Computed values

Ge substituting for P at the P core of a 90° Shockley partial in InP (indium monophosphide) in F-43m, No. 216 (Burgers vector 1/6⟨112⟩, line along ⟨110⟩, glide plane (111), core structure: glide set, with the double-period reconstruction, one defect per 16.7 Å of line) was studied in r2SCAN, where its shortest interatomic distance to Ge at the core in charge state -1 equals 2.38 Å, its q_Löwdin(Ge) at the dislocation core, defect charge q = -1 equals -0.16 e, its lowest-energy site to core center distance (q = -1) equals 0.7 Å and its ΔV/V (Voronoi) of its most favorable site in the clean core (q = -1) equals -4.6 %.
Ge substituting for As at the As core of a 90° Shockley partial in GaAs (gallium monoarsenide) in F-43m, No. 216 (Burgers vector 1/6⟨112⟩, line along ⟨110⟩, glide plane (111), core structure: glide set, with the double-period reconstruction, one defect per 16.0 Å of line) was studied in r2SCAN, where its shortest interatomic distance to Ge at the core in charge state -1 equals 2.39 Å, its q_Löwdin(Ge) at the dislocation core, defect charge q = -1 equals -0.02 e, its lowest-energy site to core center distance (q = -1) equals 0.7 Å and its ΔV/V (Voronoi) of its most favorable site in the clean core (q = -1) equals 2.9 %.
Within r2SCAN, interstitial Ge in amorphous ZrO2 (charge state q = +4, lowest-energy site per supercell, averaged over supercells) (remark: this method missed its lab check; a learned potential made the glass) is found to have a nearest-neighbor distance of Ge of 1.76 Å.
Si-site Ge at an a-type TED in SiC (carborundum) in P63mc, No. 186 (4H, Burgers vector b = 1/3⟨11-20⟩, dislocation line ∥ [0001], (1-100) glide plane, most stable core found, one defect every 10.1 Å along the dislocation) was studied in r2SCAN, where its shortest interatomic distance to Ge at the core in charge state 0 equals 1.96 Å, its q_Löwdin(Ge) at the dislocation core, defect charge q = 0 equals 0.70 e, its lowest-energy site to core center distance (q = 0) equals 0.9 Å and its ΔV/V (Voronoi) of its most favorable site in the clean core (q = 0) equals 36.3 %.